At the r²SCAN on HSE06 geometries level, Be on Ga's site next to a vacancy of Ga in β-Ga2O3 in C2/m (charge -1, spin 1/2, on the Ga site with 4 O at a mean 1.84 Å and the Ga site with 6 O at a mean 2.00 Å, about C1 symmetry) (remark: this charge is never the stable one; the ground state is unsure) shows a spin population summed over all Be atoms of 0.00 electrons, a spin population summed over all Ga atoms of 0.00 electrons and a spin population summed over all O atoms of 1.00 electrons.